Computed values

## TiZnAl<sub>2</sub> [I4/mmm, tetragonal]
r²SCAN results
(ρλ)_ab: 9.534 10⁻¹⁶ Ω m²
c-axis resistivity scaling figure of merit (ρ<sub>0λ</sub>): 9.335 10⁻¹⁶ Ω m²

## NbRuC [P3m1, trigonal]
r²SCAN results
(ρλ)_ab: 9.803 10⁻¹⁶ Ω m²
c-axis resistivity scaling figure of merit (ρ<sub>0λ</sub>): 6.270 10⁻¹⁶ Ω m²

## SrSn<sub>2</sub> [I4<sub>1</sub>/amd, tetragonal]
PBEsol results
(ρλ)_ab: 23.28 10⁻¹⁶ Ω m²
c-axis resistivity scaling figure of merit (ρ<sub>0λ</sub>): 18.51 10⁻¹⁶ Ω m²
ν (Hill average): 0.351
isotropic aggregate V<sub>P</sub>: 3.126 km s⁻¹
S-wave velocity of the polycrystalline material: 1.498 km s⁻¹
θ<sub>D</sub> from the mean sound velocity: 157.8 K

## Ni<sub>2</sub>InSb [P-6m2, hexagonal]
r²SCAN results
(ρλ)_ab: 7.379 10⁻¹⁶ Ω m²
c-axis resistivity scaling figure of merit (ρ<sub>0λ</sub>): 20.03 10⁻¹⁶ Ω m²

## HfRhPdZn [I-4m2, tetragonal], same cell size and shape as HfRhNiZn
PBEsol results
(ρλ)_ab: 41.83 10⁻¹⁶ Ω m²
c-axis resistivity scaling figure of merit (ρ<sub>0λ</sub>): 5.696 10⁻¹⁶ Ω m²

## TiRuSi [I4mm]
r²SCAN results
(ρλ)_ab: 17.43 10⁻¹⁶ Ω m²
c-axis resistivity scaling figure of merit (ρ<sub>0λ</sub>): 14.59 10⁻¹⁶ Ω m²

## Ru<sub>3</sub>Si [P4/mmm, tetragonal]
r²SCAN results
(ρλ)_ab: 7.467 10⁻¹⁶ Ω m²
c-axis resistivity scaling figure of merit (ρ<sub>0λ</sub>): 11.72 10⁻¹⁶ Ω m²

## YVN<sub>2</sub> [R-3m, rhombohedral], same cell size and shape as YTaN<sub>2</sub>
PBEsol results
(ρλ)_ab: 12.87 10⁻¹⁶ Ω m²
c-axis resistivity scaling figure of merit (ρ<sub>0λ</sub>): 18.39 10⁻¹⁶ Ω m²